DFT results

Mn4NbTa in F-43m
functional: DFT (r2SCAN)
C11: 232 GPa
C12: 48.6 GPa
C44: 96.2 GPa

BiMgNa in P4/nmm
functional: r²SCAN+rVV10
energy above the convex hull: 0.0 meV per atom
E_coh: 2.35 eV atom⁻¹
density ρ: 4.99 g/cm³
formation energy with SOC: -0.498 eV atom⁻¹

Ba3MnFe2O8 in P-3m1
functional: r²SCAN+U
electron density-of-states effective mass: 5.7 m0
N_C (300 K): 3.4e+20 per cm³
E(next same-spin CB) − E(lowest CB): 0.29 eV
effective mass (holes): 5.1 m0
hole density-of-states effective mass: 7.9 m0
VB effective density of states at room temperature: 5.6e+20 per cm³

rock-salt RbCl in Fm-3m
functional: hybrid DFT (HSE06)
calculated min. direct gap: 6.35 eV
calculated E_g (with SOC): 6.31 eV
lab value: band gap 8.2 eV (NaCl type), band gap 8.5 eV (NaCl structure)

La2YSi2 in P4/mbm
functional: DFT (r2SCAN)
imaginary part of the dielectric constant due to interband transitions at 0.5 eV: 24
imaginary part of the dielectric constant due to interband transitions at 0.75 eV: 26
imaginary part of the dielectric constant due to interband transitions at 1 eV: 25
imaginary part of the dielectric constant due to interband transitions at 1.25 eV: 25
imaginary part of the dielectric constant due to interband transitions at 1.5 eV: 25
imaginary part of the dielectric constant due to interband transitions at 2 eV: 20

Al3Cu3Ti2 in Pmmm
functional: DFT (r2SCAN)
average Bader volume of Ti: 11.0 Å^3
average Bader volume of Cu: 16.7 Å^3
average Bader volume of Al: 13.6 Å^3

AsP5 in Cm
functional: r²SCAN+rVV10
hole density-of-states effective mass: 0.69 m0
VB effective density of states at room temperature: 1.4e+19 per cm³
energy separation ΔE to the next valence band: 0.82 eV

Al4YLa in F-43m
functional: DFT (r2SCAN)
Drude plasma energy ħΩ_p: 3.54 eV
r.m.s. Fermi speed: 3.34 ×10⁵ m/s
ρλ: 15.8 ×10⁻¹⁶ Ω m²

KGeON in Pca21
functional: DFT (r2SCAN)
modulus of the germanium nuclear quadrupole coupling e²Qq/h: 28.5 MHz
highest zero-field quadrupole resonance frequency of the Ge nuclei: 4.68 MHz
oxygen electric field gradient (V_zz): 9.60 ×10²¹ V/m²
EFG asymmetry (O): 0.14
modulus of the oxygen nuclear quadrupole coupling e²Qq/h: 5.94 MHz
highest zero-field quadrupole resonance frequency of the O nuclei: 1.78 MHz

Ti2Ge3 in Cmce
functional: DFT (r2SCAN)
mean atomic volume: 16.8 Å3/atom

InMg2La in F-43m
functional: DFT (r2SCAN)
colour parameter L*: 84
colour parameter a*: -1
b*: -4
C*_ab: 4

Al4Ir5Mg in P4/mmm
functional: DFT (r2SCAN)
D(E_F): 0.12 per eV per atom